DFT results

| Formula | Space group | Case | Method | Remark | Result |
|---|---|---|---|---|---|
| an O vacancy with added 2 H near the interface of orthorhombic Hf0.5Zr0.5O2(100) on amorphous SiO2 | - | 3.0 Å into the orthorhombic Hf0.5Zr0.5O2 from interface 1 | HSE06 | one site in one model; this method missed its lab check | (+2/0) charge transition level above the VBM of orthorhombic Hf0.5Zr0.5O2 3.58 eV; (0/-1) charge transition level above the VBM of orthorhombic Hf0.5Zr0.5O2 5.12 eV; (-1/-2) charge transition level above the VBM of orthorhombic Hf0.5Zr0.5O2 5.26 eV |
| bare ZrN(100) | - | ordered monolayer of the thiol C10H5F17S (R-SH → RS* + ½ H2, R = 1H,1H,2H,2H-perfluorodecyl), 2.73 molecules per nm², 2 per cell | BEEF-vdW on rev-vdW-DF2 geometries | not checked against measurements | SAM formation energy per molecule vs the unfunctionalized surface and gas-phase precursor (negative if exothermic) -2.53 eV; bare-substrate work function 2.71 eV |
| diamond-cubic Ge | Fd-3m | S on Ge's site next to interstitial F, in its lowest form at each charge | DD-r2SCAN | - | lowest principal value of the elastic dipole tensor for q = -1, E_F = E_VBM (positive = expansive) -1.3 eV; intermediate principal value of the force dipole tensor (elastic dipole, positive for dilation of the crystal) in the -1 charge state, E_F at the valence band top 7.4 eV; largest principal elastic dipole component, q = -1, Fermi level referenced to and set at the VBM (positive sign for lattice dilation) 11.1 eV |
| gas-phase abstraction Al(CH3CH(CH3)O)(CH3)2 + CF3 → Al(CH3CH(CH3)O)(CH2)(CH3) + CHF3 | - | - | ωB97X-D3(BJ) | - | entropy change of the reaction at 298 K and 1 bar -8.1 J/(mol K); change in zero-point energy on reaction 1.6 kJ mol⁻¹ |